crystal & space group & theory & crystal density [g/cm^3] & mean nearest-neighbor separation [Å] & lattice parameter a [Å] & lattice parameter b [Å] & lattice parameter c [Å] & interaxial angle β in the conventional cell [degrees] \\
\hline
Cd$_3$ZnTe$_2$Se$_2$ & C2 & DFT (PBEsol) & 5.797 & 2.568 & 13.71 & 6.168 & 6.163 & 116.2 \\